Computed values

r²SCAN gives the AlAs (001)/Zr5Si3 interface an areal energy density of the interface of 0.59 J m⁻².
r²SCAN predicts that AuGa2 on AlGaAs2(110) has an areal energy density of the interface of 0.93 J m⁻².